{"formula": "a free-standing (101) film of 7 cation layers cut from non-polar orthorhombic (Pbcn) Hf0.5Zr0.5O2", "case": "indexed on a 4.9 × 5.7 × 5.2 Å cell, Hf and Zr in alternate planes, bare", "xc": "r2SCAN+rVV10", "remark": "not checked against measurements", "surface stress along the cell's 5.69 Å edge (positive if tensile) [N/m]": 2.85, "surface stress perpendicular to the cell's 5.69 Å edge (positive if tensile) [N/m]": 5.75, "magnitude of the shear surface stress along the cell's 5.69 Å edge [N/m]": 0.00}
{"formula": "the gas-phase dissociative electron attachment e⁻ + C2F5CH=CH2 → CH2CHCF2⁻ + CF3", "case": "parent molecule: 3,3,4,4,4-pentafluoro-1-butene", "xc": "r2SCAN-D4//ωB97X-D3(BJ)", "remark": "not checked against measurements", "thermochemical threshold energy at 0 K [eV]": 2.63}
{"formula": "methylated amorphous SiO2 as a model for SiOCH, with 2.8 Si–CH3 nm⁻² and 1.4 OH nm⁻²", "case": "tetrakis(dimethylamido)molybdenum adsorbed, 1.45 nm² of surface per supercell", "xc": "r2SCAN+rVV10", "remark": "one patch of a glass that a learned potential made; the slab may have a lower form", "shortest distance from the molecule's N to the surface's H [Å]": 1.60, "net Bader charge of the adsorbed molecule [e]": 0.10}
{"formula": "gaseous InCl2(thf)", "case": "name: dichloro(tetrahydrofuran)indium", "xc": "ωB97M-V//ωB97X-D3(BJ)", "remark": "not checked against measurements", "adiabatic electron affinity [eV]": 2.82}
{"formula": "short-circuited W(110)/Pca2_1-Hf0.5Zr0.5O2(001)/W(110) heterostructure", "case": "8 cation planes thick, ordered alloy, bcc W strained to fit the film, abrupt single-domain model, polarization counted from cubic fluorite, with Y in place of all the outermost cations and 1/2 O removed for each outermost cation at its top interface, at the top electrode", "xc": "LDA on r2SCAN+rVV10 geometries", "remark": "the same calculation in r2SCAN+rVV10 missed its lab check; includes any change in the interface's bonding", "change in the electron barrier on polarization switching (pointing away from the electrode minus toward it) [eV]": 1.44}
{"formula": "diamond(111), with one H on each top C atom", "case": "surface C atom (bonded to H and 3 C; level with the surface's top heavy atom; one of 16 alike)", "xc": "HSE06 ΔSCF on r2SCAN+rVV10 geometries", "core-level C 1s binding energy (from the vacuum level, calibrated to one measured line) [eV]": 288.35, "core-level C 1s binding-energy shift (relative to the substrate's own line) [eV]": 0.13}
{"formula": "amorphous In-Zn mixed oxide with a molar In-to-Zn ratio of 1:3", "case": "O atom (bonded to 2 In and 2 Zn; to 3 In and 2 Zn without the defect; 3.99 Å from the defect) at interstitial H (charge +1; as a hydroxyl; nearest metals Zn at 2.4 Å, Zn at 2.4 Å, Zn at 2.4 Å, In at 2.5 Å and In at 2.7 Å)", "xc": "LAK on r2SCAN geometries", "remark": "such values missed their lab check; a learned potential made the glass; the sign means little, as η is near 1", "quadrupole coupling C_Q of ¹⁷O [MHz]": 1.16}
{"formula": "amorphous In-Zn mixed oxide with a molar In-to-Zn ratio of 1:5", "case": "O atom (bonded to 1 In and 3 Zn; 3.91 Å from the defect) at interstitial H (charge +1; as a hydroxyl; nearest metals Zn at 2.4 Å, Zn at 2.4 Å, Zn at 2.4 Å, Zn at 2.5 Å and Zn at 2.5 Å)", "xc": "r²SCAN", "remark": "not checked against measurements; a learned potential made the glass; without the cell's charged background, about 0.2 eV higher per unit of positive charge; with the core hole its sign may differ", "initial-state O 1s binding-energy shift (relative to its element's mean in the defect-free film) [eV]": 0.70, "initial-state O 1s binding-energy shift (relative to the same atom without the defect) [eV]": 0.12}
{"formula": "the reaction SiH3I* → SiH3* + I* on Si-terminated PtSi(011) (axes b < a < c)", "xc": "harmonic transition-state theory on rev-vdW-DF2", "remark": "this method missed its lab check on barriers", "log10 of the forward rate constant in s⁻¹ (200 °C)": 11.0, "log10 of the forward rate constant in s⁻¹ (300 °C)": 11.2, "log10 of the forward rate constant in s⁻¹ (400 °C)": 11.3, "log10 of the backward rate constant in s⁻¹ (300 °C, per site at unit coverages)": -0.6, "log10 of the reaction probability per collision from the gas (300 °C)": -0.6}
{"formula": "melt-quenched amorphous InGaZnO4 (quench rate 270 K/ps)", "case": "H atom (neighbours Ga at 1.67 Å (which has 4 O), Ga at 1.73 Å (3 O); nearest O at 2.56 and 2.62 Å) at an O vacancy holding one H (charge -1; as H on metal; the missing O was bonded to 1 In and 2 Ga; nearest metals Ga at 1.7 Å, Ga at 1.8 Å, In at 2.5 Å, Ga at 3.4 Å and Zn at 3.4 Å)", "xc": "HSE06 on r2SCAN geometries", "remark": "such values missed their lab check, which had only other elements; a learned potential made the glass; metals trap two of the electrons, and in HSE06 such forms are almost never as stable as charge +1; includes a lasting rearrangement of the glass", "quadrupole coupling C_Q of ²H [MHz]": 0.103, "field-gradient asymmetry η": 0.04}
{"formula": "amorphous In-Ga mixed oxide with a molar In-to-Ga ratio of 1:5", "case": "Ga atom (with a share of the trapped electrons; neighbours O at 1.92, 1.95 and 2.20 Å; nearest metal Ga at 2.81 Å; 1.52 Å from the defect) at an O vacancy holding one H (charge -1; as H on metal; the missing O was bonded to 1 In and 3 Ga; nearest metals Ga at 1.5 Å, Ga at 2.1 Å, Ga at 2.1 Å, In at 2.3 Å and In at 3.5 Å)", "xc": "LAK on r2SCAN geometries", "remark": "such values missed their lab check; a learned potential made the glass; metals trap two of the electrons, and in HSE06 such forms are almost never as stable as charge +1; the sign means little, as η is near 1", "quadrupole coupling C_Q of ⁷¹Ga [MHz]": -21.6, "field-gradient asymmetry η": 0.90}
{"formula": "H_i in a-In-Zn-O (In:Zn = 1:1)", "case": "q = +1, hydroxyl site: O coordinated by Zn (1.90 Å), Zn (2.03 Å), In (2.35 Å), next O 1.71 Å away from H", "xc": "r²SCAN", "remark": "a learned potential made the glass; this method's wavenumbers just missed their lab check", "harmonic O-H stretch wavenumber [cm-1]": 2985, "O-H bond length [Å]": 1.002, "Bader charge of H [e]": 0.63}
{"formula": "NiCl2 (10-14) surface", "case": "reaction Ni* + 2 Cl* + 2 HCOOH(g) → Ni vacancy + Ni(HCOO)2(g) + 2 HCl(g) at a top Ni atom (originally bonded to 5 Cl), periodic surface cell, 1.44 nm² in area", "xc": "r2SCAN+rVV10", "remark": "this method missed its lab check on which materials etch; another spin state is close in energy", "overall reaction energy per atom removed [eV]": 3.76}
{"formula": "RuAl(110) (clean surface)", "case": "Cl atom (bonded to W, and to Ru of the surface; one of 4 alike) of intact adsorbed WCl5, surface coverage 1.00 nm⁻²", "xc": "RPBE ΔSCF on r2SCAN+rVV10 geometries", "remark": "not checked against measurements; at best metastable, as a reacted form is lower", "core-level Cl 2p3/2 binding-energy shift (relative to Cl bonded to H in gaseous HCl, after adding the adsorbate-free surface's work function) [eV]": -4.29}
{"formula": "reaction AlH(Cp)* → Al(Cp)* + H* on Al-terminated Al3Ta(110)", "xc": "RPBE//rev-vdW-DF2", "remark": "the saddle is mainly another motion than the bond's breaking; the top lies below the separated reactants or products", "activation barrier from the adsorbed reactant [eV]": 0.34}
{"formula": "RhAl", "sg": "Pm-3m", "case": "chlorine atoms randomly occupying rhodium lattice sites, defect-to-lattice-site ratio 2.8:100, corresponding to 6% of the rhodium positions", "xc": "PBEsol", "remark": "many defects may have changed form on relaxing", "density [g/cm³]": 7.82, "volume change from the perfect crystal with as many sites (uncertain by 0.5 points or more) [%]": 2.1}